We ran vdW-DF-C09 on WSO2 in P4/mmm (remark: doubtful: the cell and its end members may not have kept one structure) and found that its mixing energy relative to WO3 and WS3 in the Pm-3m structure is -4.397 meV per atom.